DFT results

Calculations on a Ti-for-Hf substitution paired with a Si-for-Hf substitution in o-hafnium(IV) oxide (space group #29) (lowest-energy structure taken separately for each charge) with HSE06 (remark: the spin is unsure; not checked against measurements) yield an E_f(strained) − E_f(unstrained) for q = -2 at E_F = E_VBM, hydrostatic ΔV/V_0 = -1.5% of 67 meV, an E_f(strained) − E_f(unstrained) for q = -2 at E_F = E_VBM, hydrostatic ΔV/V_0 = +1.5% of -84 meV, a change in defect formation energy at -2% biaxial strain in the (001) plane for charge state -2, with the Fermi level at the VBM of 7 meV, a change in defect formation energy at +2% biaxial strain in the (001) plane for charge state -2, with the Fermi level at the VBM of -248 meV, a ΔE_f (q = -2, E_F = E_VBM) at -1% strain under uniaxial stress along [100] of -25 meV and a ΔE_f (q = -2, E_F = E_VBM) at +1% strain under uniaxial stress along [100] of 10 meV.
With HSE06, we obtain for a Si-for-Zn substitution paired with a Cu-for-Zn substitution in wurtzite zinc monoxide (lowest-energy structure taken separately for each charge) (remark: not checked against measurements) an E_f(strained) − E_f(unstrained) for q = +1 at E_F = E_VBM, hydrostatic ΔV/V_0 = -1.5% of 4 meV, an E_f(strained) − E_f(unstrained) for q = +1 at E_F = E_VBM, hydrostatic ΔV/V_0 = +1.5% of -13 meV, a change in defect formation energy at -2% biaxial strain in the (001) plane for charge state +1, with the Fermi level at the VBM of 15 meV, a change in defect formation energy at +2% biaxial strain in the (001) plane for charge state +1, with the Fermi level at the VBM of -74 meV, a strain-induced shift in formation energy for the lowest-energy defect orientation, uniaxial stress along [100], -1% strain, q = +1, E_F = E_VBM of 7 meV and a strain-induced shift in formation energy for the lowest-energy defect orientation, uniaxial stress along [100], +1% strain, q = +1, E_F = E_VBM of -14 meV.
With HSE06, we obtain for a Si-for-As substitution paired with a Si-for-As substitution in zinc blende gallium monoarsenide (lowest-energy structure taken separately for each charge) a hydrostatic strain-induced shift in formation energy for charge state q = 0 at ΔV/V = -1.5% of -12 meV, a hydrostatic strain-induced shift in formation energy for charge state q = 0 at ΔV/V = +1.5% of 9 meV, a change in defect formation energy at -2% biaxial strain in the (001) plane, most favorable orientation, charge state 0 of -194 meV, a change in defect formation energy at +2% biaxial strain in the (001) plane, most favorable orientation, charge state 0 of -96 meV, a change in defect formation energy at -1% strain under uniaxial stress along [110] for charge state 0, most favorable orientation of -118 meV and a change in defect formation energy at +1% strain under uniaxial stress along [110] for charge state 0, most favorable orientation of -31 meV.
Calculations on Be on Al's site next to Be on Al's site in wurtzite AlN (space group P63mc) (in its lowest form at each charge) with HSE06 (remark: the pair may not be bound; not checked against measurements) yield an E_f(strained) − E_f(unstrained) for q = -2 at E_F = E_VBM, hydrostatic ΔV/V_0 = -1.5% of -155 meV, an E_f(strained) − E_f(unstrained) for q = -2 at E_F = E_VBM, hydrostatic ΔV/V_0 = +1.5% of 138 meV, a change in defect formation energy at -2% biaxial strain in the (001) plane for charge state -2, with the Fermi level at the VBM of 51 meV, a change in defect formation energy at +2% biaxial strain in the (001) plane for charge state -2, with the Fermi level at the VBM of -164 meV, a strain-induced shift in formation energy for the lowest-energy defect orientation, uniaxial stress along [100], -1% strain, q = -2, E_F = E_VBM of 20 meV and a strain-induced shift in formation energy for the lowest-energy defect orientation, uniaxial stress along [100], +1% strain, q = -2, E_F = E_VBM of -35 meV.
With HSE06, we obtain for Ca on Al's site next to interstitial H in alpha-Al2O3 (space group R-3c) (in its lowest form at each charge) (remark: not checked against measurements) a hydrostatic strain-induced shift in formation energy for charge state q = 0 at ΔV/V = -1.5% of 361 meV, a hydrostatic strain-induced shift in formation energy for charge state q = 0 at ΔV/V = +1.5% of -355 meV, a change in defect formation energy at -2% biaxial strain in the (001) plane for charge state 0 of 815 meV, a change in defect formation energy at +2% biaxial strain in the (001) plane for charge state 0 of -812 meV, a change in defect formation energy at -1% strain under uniaxial stress along [100] for charge state 0, most favorable orientation of 118 meV and a change in defect formation energy at +1% strain under uniaxial stress along [100] for charge state 0, most favorable orientation of -157 meV.
Calculations on a Na-for-Mg substitution paired with a Ga-for-Mg substitution in cubic magnesium monoxide (MgO) (space group #225) (lowest-energy structure taken separately for each charge) with HSE06 (remark: not checked against measurements) yield a hydrostatic strain-induced shift in formation energy for charge state q = 0 at ΔV/V = -1.5% of 53 meV, a hydrostatic strain-induced shift in formation energy for charge state q = 0 at ΔV/V = +1.5% of -53 meV, a change in defect formation energy at -2% biaxial strain in the (001) plane, most favorable orientation, charge state 0 of 87 meV, a change in defect formation energy at +2% biaxial strain in the (001) plane, most favorable orientation, charge state 0 of -99 meV, a change in defect formation energy at -1% strain under uniaxial stress along [110] for charge state 0, most favorable orientation of 13 meV and a change in defect formation energy at +1% strain under uniaxial stress along [110] for charge state 0, most favorable orientation of -28 meV.